Within r²SCAN, Hf$_{4}$AuZn (P4/mmm) is found to have a reflectance (450 nm) of 55 %, a reflectance (550 nm) of 50 %, a reflectance (633 nm) of 54 % and a reflectance (650 nm) of 54 %.
Within r2SCAN+rVV10, Fr$_{2}$CaBr$_{2}$Cl$_{2}$ (I4/mmm) is found to have an electron effective mass of 0.36 electron masses.
ScNb2B4 (Immm) was studied in r²SCAN, where its reflectance (450 nm) equals 49 %, its reflectance (550 nm) equals 47 %, its reflectance (633 nm) equals 48 % and its reflectance (650 nm) equals 48 %.
Within r²SCAN, CrTi4N5 (I4/mmm) is found to have a site moments (Cr) of 2.29 μB.
Zr$_{2}$Pd$_{2}$InSb (I-42d) was studied in r²SCAN, where its energy above hull equals 0.0 meV/atom, its cohesive energy equals 4.92 eV/atom, its density equals 8.16 g/cm³ and its formation energy with spin-orbit coupling equals -0.829 eV/atom.
Li$_{3}$PbF$_{7}$ (Cm) was studied in HSE06, where its calculated band gap equals 4.89 eV.
Within r²SCAN, CaZn$_{2}$In (Pmma) is found to have a unscreened plasma energy of free electrons of 5.41 eV, a least unscreened plasma energy over polarisations of 4.96 eV, a lowest plasmon of 11.48 eV, a plasmonic quality −ε1/ε2 at 633 nm of 0.41, a sunlight absorbed by an opaque piece of 32 % and a daylight through a 10 nm film of 18 %.
Na$_{2}$NiRhF$_{8}$ (Cmmm) was studied in r2SCAN+U, where its hole mass (along c) equals 2.6 m_e and its hole mass (along a) equals 2.7 m_e.
Within r²SCAN, Sc2CoAuGa4 (Amm2) is found to have a mean interband ε2 from 800 to 2500 nm of 28.
C$_{12}$H$_{44}$N$_{4}$O$_{16}$P$_{4}$ (P-1) was studied in HSE06, where its calculated band gap equals 7.75 eV.
Within r²SCAN, La2RhPt3Ge4 (P-4m2) is found to have a sizes of spin moments (with spin-orbit coupling, Rh) of 0.10 μB, a sizes of spin moments (with spin-orbit coupling, Pt) of 0.01 μB and a net spin moment (with spin-orbit coupling) of 0.15 μB per formula unit.
Rh$_{2}$CrAl (Fm-3m) was studied in r²SCAN, where its unscreened plasma energy of free electrons equals 2.26 eV, its lowest plasmon equals 17.46 eV, its plasmonic quality −ε1/ε2 at 633 nm equals 0.05, its sunlight absorbed by an opaque piece equals 43 %, its daylight through a 10 nm film equals 18 % and its mean interband ε2 from 800 to 2500 nm equals 32.
Within r2SCAN shifted to the HSE06 gap, SrVHO$_{2}$ (P4/mmm) is found to have a refractive index at long wavelengths of 2.19, an electronic permittivity of 4.81, a refractive index at 589 nm of 2.28, a birefringence at long wavelengths of 0.081, a birefringence at 589 nm of 0.082 and an onset of direct absorption at 1 per μm of 3.63 eV.
BaSbI (Cmcm) was studied in r2SCAN+rVV10, where its states at Fermi level with spin-orbit coupling equals 0.14 per eV per atom.
Bi$_{4}$V$_{2}$O$_{11}$ (Cm) was studied in GW (G0W0 from r2SCAN), where its calculated least direct gap equals 4.23 eV, its quasiparticle weight at valence top equals 0.76, its quasiparticle weight at conduction bottom equals 0.74, its calculated band gap with spin-orbit coupling equals 3.97 eV and its calculated least direct gap with spin-orbit coupling equals 4.04 eV.
alpha-Rb$_{2}$Te was studied in r2SCAN+rVV10, where its energy above hull equals 0.0 meV/atom, its cohesive energy equals 2.59 eV/atom, its density equals 3.68 g/cm³ and its formation energy with spin-orbit coupling equals -1.193 eV/atom. In experiments on Rb2Te (phase not stated), the density is 3.62 g/cm³ (pycnometric).
Within r2SCAN+rVV10, KCuTcCl6 (P-31c) is found to have an electron density of states mass of 8.1 m_e, an effective density of conduction states at 300 K of 5.8e+20 per cm³, a distance to the next conduction band of its spin of 0.00 eV, a hole mass of 32 m_e, a hole density of states mass of 14 m_e and an effective density of valence states at 300 K of 1.4e+21 per cm³.
Within r²SCAN, Ti6Au2ON (Fm-3m) is found to have a mean Bader charge (Ti) of 1.39 e, a mean Bader charge (Au) of -2.38 e, a mean Bader charge (O) of -1.55 e and a mean Bader charge (N) of -2.02 e.
Within r2SCAN+U shifted to the HSE06 gap, MnCrNbO$_{6}$ (P4$_{2}$nm) is found to have a refractive index at long wavelengths of 2.51, an electronic permittivity of 6.28, a refractive index at 589 nm of 2.68, a birefringence at long wavelengths of 0.151, a birefringence at 589 nm of 0.156 and an onset of direct absorption at 1 per μm of 2.62 eV.
Within r2SCAN+rVV10, C16H32N2O9 (C2) is found to have a shear modulus of 12.0 GPa, a Young's modulus of 30.8 GPa, a Poisson ratio of 0.28, a density of 1.59 g/cm³, a hydrostatic bulk modulus of 22.9 GPa and a universal anisotropy index of 0.53.
Within r2SCAN+rVV10, KThSb$_{2}$Se$_{6}$ (P2$_{1}$/c) is found to have a quadrupole coupling size (Th) of 796 MHz and a highest NQR line (Th) of 223 MHz.
Ce4Si3S12 (R3c) was studied in r²SCAN, where its electrons per atom (filled shells, Ce 5d) equals 1.6, its electrons per atom (filled shells, Ce 4f) equals 1.2, its band centre from the valence band top (filled shells, Ce 4f) equals -0.28 eV, its electrons per atom (filled shells, Si 3p) equals 2.1, its electrons per atom (filled shells, S 3p) equals 4.6 and its band centre from the valence band top (filled shells, S 3p) equals -3.21 eV.
Within r²SCAN, AlAsO$_{4}$ (Cmmm) is found to have a hole mass (along a) of 1.1 m_e, a hole mass (along b) of 1.4 m_e and a hole mass (along c) of 1.8 m_e.
Sn$_{2}$IF$_{3}$ (C222$_{1}$) was studied in r2SCAN + SOC, where its valence spin splitting equals 0.00 meV, its conduction spin splitting equals 0.00 meV and its conduction spin splitting coefficient α equals 0.10 eV Å.
Cd2NiPaO6 (C2/m) was studied in r2SCAN+U, where its calculated band gap equals 0.70 eV.
Within r2SCAN+rVV10, Ta2MoSe6 (C2/m) is found to have an elastic constant (C44) of 33.3 GPa, an elastic constant (C55) of 36.7 GPa, an elastic constant (C66) of 23.8 GPa, an elastic constant (C15) of 17.2 GPa, an elastic constant (C25) of 2.6 GPa and an elastic constant (C35) of 29.7 GPa.
Ca$_{2}$Co$_{3}$O$_{8}$ (P-1) was studied in r2SCAN+U shifted to the HSE06 gap, where its refractive index at long wavelengths equals 2.45, its electronic permittivity equals 6.02, its refractive index at 589 nm equals 2.68, its birefringence at long wavelengths equals 0.330, its birefringence at 589 nm equals 0.448 and its onset of direct absorption at 1 per μm equals 2.74 eV.
Ba$_{2}$EuReO$_{6}$ (Fm-3m) was studied in r²SCAN, where its plasma frequency equals 1.59 eV, its rms Fermi velocity equals 1.83 ×10⁵ m/s, its resistivity times mean free path equals 37.3 ×10⁻¹⁶ Ω m² and its spin polarisation of current equals 100 %.
Within r²SCAN, Pt$_{12}$AgIn$_{3}$ (P4/mmm) is found to have a states at the Fermi level of 0.94 per eV per atom.
Ba$_{3}$Au$_{2}$Sn$_{3}$ (Cmcm) was studied in r²SCAN, where its states at the Fermi level equals 0.73 per eV per atom.
C15H26O3S (P1) was studied in r2SCAN+rVV10, where its bulk modulus equals 12 GPa.
Within r²SCAN, Ac$_{2}$HgOsO$_{8}$ (C2/m) is found to have an electrons per atom (filled shells, Os 5d) of 4.6, a band centre from the valence band top (filled shells, Os 5d) of -5.71 eV, an electrons per atom (filled shells, O 2p) of 4.7 and a band centre from the valence band top (filled shells, O 2p) of -2.12 eV.